Calculated properties

2H-stacked WS2 (P63/mmc) in which vanadium substitutes for 4.17% of the tungsten atoms (impurity density 7.7×10²⁰ cm⁻³), periodically doped bulk layered solid, neutral dopants, cell held at the pristine r2SCAN+rVV10 size and shape, no spin-orbit interaction; r2SCAN on r2SCAN+rVV10 geometries (remark: not checked against measurements); band velocity relative to the undoped band's (corrected for the array's band folding, at the Fermi surface) 0.96; spectral weight kept by the unfolded band (at the Fermi surface) 88 %; share of the band on V (at the Fermi surface) 12 %; share of the band on the replaced atom before doping (at the Fermi surface) 2.8 %
4H-carborundum, Au incorporated on the C sublattice, 4H, hexagonal C site, charge state +1; PBEsol (partly with r2SCAN force constants) + T-matrix (remark: not checked against measurements; the defect's scattering is probably a little low; a weak resonance can come from the cell's size; from a small supercell, whose images affect the defect strongly); resonant phonon-scattering frequency 1.5 THz
reaction AlHBr2(g) + e⁻ → AlHBr⁺(g) + Br(g) + 2e⁻; PBE0-D3(BJ)//ωB97X-D3(BJ) (remark: not checked against measurements); thermochemical threshold energy at 0 K 11.64 eV
(0001)-oriented wurtzite Al0.67Sc0.33N between shorted (111)-oriented aluminum electrodes, 8 cation planes thick, ordered alloy with zigzag chains of the rarer cation, fcc Al strained to fit the film, abrupt single-domain model, with 1 N added for each outermost cation at its top interface, polarized away from the top interface; TASK on r2SCAN+rVV10 geometries (remark: not checked against measurements; an electrode reconstructed; an electrode reconstructed in the reference capacitor); shift of the top interface's electron barrier from the stoichiometric interface's 0.73 eV
H3O⁺-assisted hydrolysis of SiF3–OSiF3 (a cluster mimicking SiO2) at the Si–O bond in water, associative attack at 1 molar etchant, with 3 more water molecules included explicitly; ωB97M-V/SMD//B3LYP-D4 (remark: this method missed its lab check; the change with temperature is unreliable; probably too high, as the hydronium must stay beside the bond); Gibbs energy barrier at 80 °C (largest rise from the reactants or any minimum reached first) 78.3 kJ/mol; log10 of the Eyring rate per bond in s⁻¹ (80 °C, 1 mol/L of etchant) 1.3; Gibbs energy barrier at 160 °C (largest rise from the reactants or any minimum reached first) 95.5 kJ/mol; log10 of the Eyring rate per bond in s⁻¹ (160 °C, 1 mol/L of etchant) 1.4
CH2CC* → CHCC* + H* on Ru(10-11); rev-vdW-DF2 (remark: not checked against measurements); reaction energy (each species adsorbed separately) -0.24 eV
aluminium (Al) (Fm-3m), [011] step on the (100) surface, unreconstructed, monatomic step, from vicinal (5 -1 1), terrace width 7.1 Å; PBEsol (remark: such dipoles came out smaller than the few measured ones); step dipole moment per period (positive if it lowers the work function) 0.041 D
OH-terminated α-cristobalite SiO2(101) bearing 4.9 single Si–OH groups per square nanometer, C atom (in C8H18MoN2; bonded to 3 H and C; one of 6 alike) of the adsorbed product of the step O-Mo(NtBu)2(NMe2)* + H → O-Mo(NtBu)2* + HNMe2 (earlier: Mo(NtBu)2(NMe2)2 binds at O-H and loses NMe2 as HNMe2), coverage 0.61 × 10¹⁴ cm⁻²; PBEsol ΔSCF on r2SCAN+rVV10 geometries (remark: not checked against measurements; the product may have lower forms); core-level C 1s binding-energy shift (relative to C bonded to 3 H and C in gaseous Mo(NtBu)2(NMe2)2) 0.15 eV
a-InGaZnO (In:Ga:Zn = 4:2:3), O atom (bonded to 4 Zn; 3.41 Å from the defect) at an O vacancy (charge +2; the missing O was bonded to 1 In, 2 Ga and 1 Zn; nearest metals In at 2.2 Å, Ga at 2.2 Å, Ga at 2.4 Å, Zn at 3.1 Å and Ga at 3.2 Å); r²SCAN (remark: such values missed their lab check; a learned potential made the glass; the structure isn't a minimum in HSE06); quadrupole coupling C_Q of ¹⁷O -2.20 MHz; field-gradient asymmetry η 0.71
amorphous In-Zn oxide (In:Zn = 1:3), O atom (bonded to 2 In and 2 Zn; 2.79 Å from the defect) at an O vacancy holding two H (charge +2; as one H on metal and a hydroxyl; the missing O was bonded to 2 In and 2 Zn; nearest metals Zn at 1.8 Å, Zn at 2.3 Å, In at 2.5 Å, In at 2.6 Å and Zn at 2.8 Å); LAK on r2SCAN geometries (remark: such values missed their lab check; a learned potential made the glass); quadrupole coupling C_Q of ¹⁷O -1.39 MHz
a-InGaZnO (In:Ga:Zn = 1:3:6), O atom (bonded to 1 Ga and 2 Zn; 3.90 Å from the defect) at interstitial H (charge +1; as a hydroxyl; nearest metals Ga at 2.4 Å, Zn at 2.4 Å, Zn at 2.6 Å, Ga at 3.2 Å and Zn at 3.4 Å); r²SCAN (remark: not checked against measurements; a learned potential made the glass; without the cell's charged background, about 0.2 eV higher per unit of positive charge; with the core hole its sign may differ); initial-state O 1s binding-energy shift (relative to its element's mean in the defect-free film) -0.43 eV; initial-state O 1s binding-energy shift (relative to the same atom without the defect) -0.07 eV
surface reaction CCHCHCCHCHC* + O* ⟶ CCHCHCCHCC* + OH* on the Rh(211) slab; harmonic transition-state theory on RPBE//rev-vdW-DF2; log10 of the forward rate constant in s⁻¹ (200 °C, per site at unit coverages) -1.7; log10 of the forward rate constant in s⁻¹ (300 °C, per site at unit coverages) 0.9; log10 of the forward rate constant in s⁻¹ (400 °C, per site at unit coverages) 2.7; log10 of the backward rate constant in s⁻¹ (300 °C, per site at unit coverages) 5.6
hydroxylated monoclinic HfO2(-111), with 2.3 terminal OH and 2.3 bridging OH per nm², N atom (bonded to 2 N, and to Hf of the surface) of intact adsorbed benzotriazole, coverage 0.76 per nm²; HSE06 ΔSCF on r2SCAN+rVV10 geometries (remark: its lab check passed, but had no case like this); core-level N 1s binding energy (from the vacuum level of the adsorbate-free surface, calibrated to one measured line) 406.19 eV
Si(111):F with one F per top Si, etch step (*Si)3Si• + COF2(g) → (*Si)3SiF + COF(g) (the dangling bond taking F from COF2), 1.15 nm^2 surface supercell; HSE06-D3(BJ)//r2SCAN+rVV10 with a ωB97M-V cluster correction (remark: not checked against measurements); adsorption energy before reaction (negative if bound) -0.24 eV; reaction energy (from the separated reactants to the separated products) -0.42 eV; reaction energy (from the separated reactants to the adsorbed products, before desorption) -0.53 eV; desorption energy of the gaseous product 0.12 eV
gaseous [Ga(OH)]2; PBE0-D3(BJ); dipole moment 0.01 D; HOMO energy -5.84 eV; computed HOMO-LUMO gap 5.07 eV; zero-point energy 70.4 kJ/mol; standard entropy at 298 K 331 J/(mol K); harmonic wavenumber of the strongest infrared band 392 cm-1
acidic hydrolysis of Si(NHSiH3)2(OH)-OSiH3 (a SiON cluster model) at the Si-O bond by H3O⁺ in aqueous solution, associative attack at 1 molar etchant, with 3 more water molecules included explicitly; LC-ωPBE-D3(BJ)/SMD//B3LYP-D4 (remark: this method missed its lab check); Gibbs energy of the third intermediate relative to the separated reactants (adduct, 25 °C) 28.3 kJ/mol; Gibbs energy of the fourth transition state relative to the separated reactants (2 H transfers, 25 °C) 49.0 kJ/mol; Gibbs energy of the fourth intermediate relative to the separated reactants (adduct, 25 °C) 43.1 kJ/mol; Gibbs energy of the fifth transition state relative to the separated reactants (Si-O breaks, 25 °C) 59.6 kJ/mol; Gibbs energy of the product complex relative to the separated reactants (25 °C) 12.6 kJ/mol
a-InGaZnO (In:Ga:Zn = 1:1:2), Ga atom (bonded to 6 O; 3.67 Å from the defect) at an O vacancy holding one H (charge -1; as H on metal; the missing O was bonded to 1 In, 1 Ga and 2 Zn; nearest metals Zn at 1.9 Å, Zn at 1.9 Å, In at 2.5 Å, Ga at 2.9 Å and In at 3.4 Å); HSE06 on r2SCAN geometries (remark: such values missed their lab check; a learned potential made the glass; it may ionize in a larger cell; metals trap two of the electrons, and in HSE06 such forms are almost never as stable as charge +1; includes a lasting rearrangement of the glass); quadrupole coupling C_Q of ⁷¹Ga 18.6 MHz
AlN(10-10), with one F on each top Al and one H on each top N, after adsorbing 1.1 HF per nm², reaction HF(g) → HF(surface, split or whole), 0.93 nm^2 surface supercell; r2SCAN+rVV10 (remark: not checked against measurements); mean reaction energy (from zero up to this coverage) -0.56 eV
aqueous conversion of [Ti(NO2)(OH)3(H2O)] (distorted octahedral, singlet, ligand bound by 2 O) to [Ti(NO2)(OH)3(H2O)2] (octahedral, singlet, ligand bound by 1 O), balanced by liquid water; ligand, in any protonation state: nitrite; LC-ωPBE-D3(BJ)/SMD//B3LYP-D4 with no outer waters (remark: not checked against measurements); standard Gibbs energy change at 25 °C 16.9 kJ/mol
dipolar dissociation (DD) of an isolated SiCl2(OSiH3) molecule by electron impact to give SiCl2⁻ and isomerized SiH3O⁺; ωB97M-V//ωB97X-D3(BJ) (remark: not checked against measurements); thermochemical threshold energy at 0 K 8.67 eV
the aqueous reaction SiHF(GeH3)2 + H2O → SiF(OH)(GeH3)2 + H2, undissociated molecules at 1 mol/L in pure water, no explicit solvent; PBE0-D3(BJ)/SMD//B3LYP-D4 (remark: checked against only a few measurements); Gibbs energy of reaction at 25 °C -69.0 kJ/mol
gaseous TaCl2I, name: dichloroiodotantalum; binary-encounter-Bethe (BEB) theory on Hartree-Fock orbitals with an ωB97M-V threshold (remark: not checked against measurements; Hartree-Fock's electronic state may differ from DFT's; a ground state's spin is unsure); electron-impact ionization rate coefficient (Maxwellian electrons, kT = 2 eV) 6.5e-16 m³/s; electron-impact ionization rate coefficient (Maxwellian electrons, kT = 3 eV) 4.5e-15 m³/s; electron-impact ionization rate coefficient (Maxwellian electrons, kT = 5 eV) 2.6e-14 m³/s; electron-impact ionization rate coefficient (Maxwellian electrons, kT = 10 eV) 1.2e-13 m³/s
gaseous ZnEt2(NHMe2), name: (dimethylamine)diethylzinc; ωB97M-V without VV10//ωB97X-D3(BJ) (remark: not checked against measurements); mean static electronic polarizability 17.0 Å³
the gas-phase dissociative ionization e⁻ + BCl2Br → BCl2 + Br⁺ + 2 e⁻; B2GP-PLYP-D3(BJ)//ωB97X-D3(BJ) (remark: not checked against measurements); thermochemical threshold energy at 0 K 15.89 eV
dissociation of adsorbed SiHOH into adsorbed SiOH and H on Mo/Si-terminated tetragonal MoSi2(110); r2SCAN+rVV10//rev-vdW-DF2 (remark: the same calculation in rev-vdW-DF2 missed its lab check); activation barrier from the adsorbed reactant 0.75 eV
AlCl2I on Al/Co-terminated CoAl(110); r2SCAN+rVV10//rev-vdW-DF2 (remark: the same calculation in rev-vdW-DF2 missed its lab check; a pose with a barely broken bond is lower; some starts fell apart, so it may be short-lived; the slab's lower magnetic state isn't used); adsorption energy (negative if bound) -2.58 eV; formation energy (against Al(s), HCl(g), HI(g) and H2(g)) -5.60 eV
unsupported 6-cation-layer (001) slab cleaved from ferroelectric o-HfO2 (Pca21), polar axis c, 1×2 cell, with 2 × (OH⁻ added on the positive face and H⁺ added on the negative face), doped with 1 Al for Hf and 1 interstitial H per 52 Å² cell, dopants in the outermost cation layer at the polarization's negative face; r2SCAN+rVV10 (remark: not checked against measurements); solution energy (taking up corundum and H2O and giving off monoclinic HfO2) -1.045 eV per Al
molybdenum (Mo) (Im-3m), (211) slab, unreconstructed surface; RPBE on rescaled PBEsol geometries (remark: not checked against measurements); work function 3.92 eV [expt.: work function = 4.6 eV (bcc, single crystal, (211) face, clean surface, relative to the tip's average work function, probe-hole field emission microscopy)]
[Ta(NO2)(OH)4(H2O)] in water, distorted octahedral, singlet, ligand bound by 1 O; ligand, in any protonation state: nitrite; B3LYP-D4/C-PCM with no outer waters; highest harmonic wavenumber 3819 cm-1
4H-SiC (P63mc) with In on 2.08% of the C sites (1.0×10²¹ cm⁻³), periodic array of neutral dopants, site beside 4 Si (hexagonal), at the undoped r2SCAN lattice, site symmetry 3m, no spin-orbit coupling; LAK on r2SCAN geometries (remark: not checked against measurements; another form is close in energy, and other methods may prefer it); band velocity relative to the undoped band's (corrected for the array's band folding, valence band, at the level that one hole per dopant would reach) 0.82; spectral weight kept by the unfolded band (valence band, at the level that one hole per dopant would reach) 78 %; share of the band on In (valence band, at the level that one hole per dopant would reach) 0.7 %; share of the band on the replaced atom before doping (valence band, at the level that one hole per dopant would reach) 1.6 %
Mg-doped monoclinic Hf0.5Zr0.5O2 (P21/c) with Mg on 3.12% of cation sites and charge-compensating vacancies on 1.56% of O sites, 0% biaxial strain relative to the polar phase's (001) plane, lowest-energy orientation for this phase, one Zr16Hf15MgO63 SQS cell; HSE06 on r2SCAN+rVV10 geometries (remark: not checked against measurements); highest filled level relative to the polar Pca21 film's (aligned at the anions) -0.06 eV; lowest empty level relative to the polar Pca21 film's (aligned at the anions) 0.13 eV
clean (110) facet of W, reaction [C2H5O]* + Mo(PhEt)2 → [C2H5O]Mo(PhEt)* + PhEt (Mo(PhEt)2 = bis(ethylbenzene)molybdenum) at a full inhibitor layer of ethanol (bound by EtOH → C2H5O* + ½ H2; 6.7 per nm²), A = 1.48 nm², P = 10 Pa; transition-state theory on optB88-vdW//r2SCAN+rVV10 (remark: not checked against measurements; from a constrained structure, not a true saddle; its electronic state is in doubt; the final products' energy is unknown; with estimated vibrations); log10 of the net rate per site in s⁻¹, ignoring competing reactions (150 °C) -59.5; log10 of the net rate per site in s⁻¹, ignoring competing reactions (250 °C) -48.7; log10 of the net rate per site in s⁻¹, ignoring competing reactions (350 °C) -41.3